BaTeSeS (space group Pmm2) | mBEEF | average DOS within approximately ±0.4 eV of the Fermi level 0.171 states/eV per atom
MnNi<sub>5</sub> (space group Cmmm) | optB86b-vdW (remark: doubtful: it includes the strain energy of another functional's geometry) | E<sub>f</sub> -0.06 eV atom⁻¹
CdHg<sub>3</sub>STe<sub>3</sub> (space group Amm2), biaxial ε<sub>∥</sub> = +1.6%, (001) plane | GAM | lowest zone-centre optic mode frequency (negative when imaginary) 18.65 cm-1
Mo<sub>2</sub>RuAl<sub>3</sub> (space group P6<sub>3</sub>/mmc), at the lattice parameters of Nb<sub>2</sub>RuAl<sub>3</sub> | MS1 | average DOS within approximately ±0.4 eV of the Fermi level 0.548 states/eV per atom
Cs2CaCd2Se4 (space group C2/m), -1% biaxial strain in the (010) plane | r2SCAN | unit cell dimension a 16.40 Å | b lattice parameter 4.412 Å | cell parameter along the c axis 8.372 Å | ρ 4.879 g/cm3 | mean nearest-neighbour (NN) spacing 2.896 Å | shortest center-to-vertex distance in the Cd coordination polyhedron 2.577 Å
NaLiAu<sub>2</sub>F<sub>8</sub> (space group C2/m), biaxial ε<sub>∥</sub> = +1.2%, (001) plane | evGW@r²SCAN | calculated energy gap 8.06 eV
KLi<sub>2</sub>VO<sub>4</sub> (space group I-42m) | r²SCAN+rVV10 | calculated energy gap 4.20 eV
MgAl<sub>2</sub>Se<sub>4</sub> (space group P-42m) | r²SCAN+D3(BJ)-ATM | average electron effective mass 0.24 m_e